chalcopyrite CdSnSb2, tin-119 Mössbauer spectra; r²SCAN+rVV10; isomeric shift of Sn referred to CaSnO3 or SnO2: 1.97 mm/s; quadrupolar splitting for Sn: -0.03 mm/s; principal EFG component V_zz at the Sn site: 0.35 ×10²¹ V/m²; Sn quadrupolar asymmetry parameter η_Q: 0.00
rhombohedral NiSn(BO3)2 (R-3), tin-119 Mössbauer spectra; r²SCAN; isomeric shift of Sn referred to CaSnO3 or SnO2: 0.04 mm/s; quadrupolar splitting for Sn: 0.22 mm/s; principal EFG component V_zz at the Sn site: -2.69 ×10²¹ V/m²; Sn quadrupolar asymmetry parameter η_Q: 0.00
tetragonal La6Co13Sn (I4/mcm), tin-119 Mössbauer spectra; r²SCAN; isomeric shift of Sn referred to CaSnO3 or SnO2: 1.82 mm/s; quadrupolar splitting for Sn: 0.08 mm/s; principal EFG component V_zz at the Sn site: -1.02 ×10²¹ V/m²; Sn quadrupolar asymmetry parameter η_Q: 0.00
Ca3AgSn3Bi2 (P-62m), 119Sn Mössbauer spectrum; r²SCAN+rVV10; isomeric shift of Sn referred to CaSnO3 or SnO2: 2.45 mm/s; quadrupolar splitting for Sn: 1.02 mm/s; principal EFG component V_zz at the Sn site: -11.3 ×10²¹ V/m²; Sn quadrupolar asymmetry parameter η_Q: 0.74
HfTa2Sn (P21/m), 119Sn Mössbauer spectrum; r²SCAN; isomeric shift of Sn referred to CaSnO3 or SnO2: 1.58 mm/s; quadrupolar splitting for Sn: 0.24 mm/s; principal EFG component V_zz at the Sn site: 2.55 ×10²¹ V/m²; Sn quadrupolar asymmetry parameter η_Q: 0.97
tetragonal Sr4SnP (P4/mmm), tin-119 Mössbauer spectra; r²SCAN; isomeric shift of Sn referred to CaSnO3 or SnO2: 1.79 mm/s; quadrupolar splitting for Sn: -0.09 mm/s
orthorhombic Y2PdSn (Amm2), tin-119 Mössbauer spectra; r²SCAN; isomeric shift of Sn referred to CaSnO3 or SnO2: 1.79 mm/s; quadrupolar splitting for Sn: 0.19 mm/s; principal EFG component V_zz at the Sn site: -2.00 ×10²¹ V/m²; Sn quadrupolar asymmetry parameter η_Q: 0.88
orthorhombic Nb12Ga3Sn (Pmmm), tin-119 Mössbauer spectra; r²SCAN; isomeric shift of Sn referred to CaSnO3 or SnO2: 1.42 mm/s; quadrupolar splitting for Sn: -0.23 mm/s; principal EFG component V_zz at the Sn site: 2.53 ×10²¹ V/m²; Sn quadrupolar asymmetry parameter η_Q: 0.69